DFT results

r²SCAN+rVV10 gives a SrRuO3/t-BaTiO3 (P4mm)/SrRuO3 (001) junction with SrO-terminated electrodes at zero bias (short circuit) (21 cation planes thick, ending in TiO2, cubic perovskite SrRuO3 strained to fit the film, abrupt single-domain model, at the interface that the polarization points away from) (remark: not checked against measurements) an areal density of Ti(film)–Sr(electrode) contacts of 25.4 per nm², a min. contact length (film Ti to electrode Sr) of 3.40 Å, an average length of interfacial contacts between Ti atoms of the film and Sr atoms of the electrode of 3.40 Å, an areal density of Ba(film)–Sr(electrode) contacts of 6.4 per nm², a min. contact length (film Ba to electrode Sr) of 3.90 Å and an average length of interfacial contacts between Ba atoms of the film and Sr atoms of the electrode of 3.90 Å.